{"formula": "As₂GeLa₆Te₃", "sg": "C2/m", "xc": "r²SCAN+rVV10", "remark": "metallic, and in good metals electrons carry most of the heat", "K/μ": 1.76, "longitudinal elastic wave velocity (v_l) [km s⁻¹]": 4.23, "transverse wave speed c_T [km s⁻¹]": 2.40, "Debye velocity [km s⁻¹]": 2.67, "Debye temperature [K]": 251, "minimum phonon thermal conductivity [W/m-K]": 0.50}
{"formula": "KMo₃Se₃", "sg": "P6₃/m", "xc": "r2SCAN", "orbital-resolved DOS at E_F for Mo 4d (eV⁻¹ per Mo atom)": 0.019, "orbital-resolved DOS at E_F for Se 4p (eV⁻¹ per Se atom)": 0.003}